We ran SevenNet-0 (machine-learned potential) on RbAuC<sub>2</sub>N<sub>2</sub> (space group R-3) and found that its bulk modulus is 8 GPa.

We ran SevenNet-0 (machine-learned potential) on InGaSb<sub>2</sub> (space group F-43m) and found that its bulk modulus is 36 GPa.

We ran MACE-MPA-0 (machine-learned potential) on Hf<sub>2</sub>Zr<sub>2</sub>SnS<sub>10</sub> (space group R-3m) and found that its bulk modulus is 54 GPa.

We ran GFN1-xTB (tight binding) on Cu<sub>7</sub>Zn (space group P2/m) and found that its bulk modulus is 53 GPa.

When TaSbO5 (space group Cmcm) is calculated with PET-MAD-S 1.6 (machine-learned potential), the bulk modulus is 203 GPa.

When L12 Ni<sub>3</sub>Fe (space group Pm-3m) is calculated with PBEsol, the bulk modulus is 223 GPa.

When In<sub>4</sub>As<sub>3</sub>Sb (space group Pmm2) is calculated with PET-OMat-S (machine-learned potential), the bulk modulus is 45 GPa.

When IrRhPd<sub>2</sub> (space group C2/m) is calculated with MACE-MPA-0 (machine-learned potential), the bulk modulus is 238 GPa.

We ran PBE on InSc<sub>2</sub>AlN<sub>4</sub> (space group P2/m) and found that its bulk modulus is 197 GPa.

When In8P7As (space group Cm) is calculated with PET-MAD-S 1.6 (machine-learned potential), the bulk modulus is 63 GPa.

We ran PET-OMat-S (machine-learned potential) on Y<sub>2</sub>Sc<sub>2</sub>InN<sub>5</sub> (space group Cm) and found that its bulk modulus is 163 GPa.

When NiAg3 (space group Pmm2) is calculated with EAM (force field), the bulk modulus is 113 GPa.

We ran r2SCAN on LuIn2GaO6 (space group P-6m2) and found that its bulk modulus is 172 GPa.

When AlBAs<sub>2</sub> (space group P-4m2) is calculated with PBE+D3(BJ), the bulk modulus is 91 GPa.

When MgCd5Se5Te (space group Cm) is calculated with PET-MAD-S 1.6 (machine-learned potential), the bulk modulus is 45 GPa.

When Ba<sub>4</sub>TeSe<sub>3</sub> (space group Pm-3m) is calculated with PBEsol, the bulk modulus is 37 GPa.

We ran r2SCAN on In<sub>3</sub>NAs<sub>2</sub> (space group I-4m2) and found that its bulk modulus is 74 GPa.

We ran PBE on TlCl (thallium chloride) (space group Fm-3m) and found that its bulk modulus is 19 GPa. When TlCl (cubic, Pm-3m) is measured, the bulk modulus is 23.56 GPa.

When hexagonal molybdenum disilicide is calculated with PBE, the bulk modulus is 207 GPa. In the lab, MoSi2 (tetragonal, I4/mmm) shows a bulk modulus of 191.8 GPa (about 95% dense, 5.991 g/cc).

We ran PET-OMat-S (machine-learned potential) on GaY<sub>3</sub>N<sub>4</sub> (space group P-43m) and found that its bulk modulus is 110 GPa.

We ran PET-MAD-S 1.6 (machine-learned potential) on CsI (space group Pm-3m) (on the lattice of TlI) and found that its bulk modulus is 34 GPa. Experiment gives unstrained CsI (CsCl type, Pm-3m) a bulk modulus of 12.6 GPa (286 K, adiabatic, from single-crystal constants, ultrasonic pulse).

We ran PBEsol on Y<sub>3</sub>Sc<sub>4</sub>InN<sub>8</sub> (space group Pmmm) and found that its bulk modulus is 189 GPa.

When Hf<sub>3</sub>Zr<sub>3</sub>N<sub>4</sub>O<sub>6</sub> (space group Cm) is calculated with MACE-MPA-0 (machine-learned potential), the bulk modulus is 176 GPa.

When Ge (space group P43212) is calculated with AM05, the bulk modulus is 57 GPa. Experimentally, it has a bulk modulus of 76 GPa (Ge-III, st12, pressure derivative fixed at 5, compression).

When HfWNi<sub>2</sub> (space group Pmmm) is calculated with SevenNet-l3i5 (machine-learned potential) (remark: doubtful: it relaxed to a cell whose proportions differ from the given one's by over 8%), the bulk modulus is 177 GPa.

We ran PET-OMat-S (machine-learned potential) on Si<sub>3</sub>CGe<sub>2</sub> (space group P3m1) and found that its bulk modulus is 89 GPa.

We ran PET-OMat-S (machine-learned potential) on HfTi<sub>5</sub>C<sub>3</sub>N<sub>3</sub> (space group Pm) and found that its bulk modulus is 252 GPa.

We ran PBEsol on In<sub>2</sub>GaAlSe<sub>6</sub> (space group P-6m2) and found that its bulk modulus is 65 GPa.

We ran PBE on cubic CsPbF3 (space group Pm-3m) (at 2 GPa) and found that its bulk modulus is 48 GPa.

We ran rSCAN on GaP (gallium phosphide) (space group R-3m) and found that its bulk modulus is 84 GPa. As measured, GaP (F-43m) has a bulk modulus of 89.3 GPa.

When TaNb<sub>3</sub> (space group Fm-3m) is calculated with PBE, the bulk modulus is 180 GPa.

We ran PET-MAD-S 1.6+D3(BJ) (machine-learned potential) on NaAsF4 (space group R-3m) and found that its bulk modulus is 68 GPa.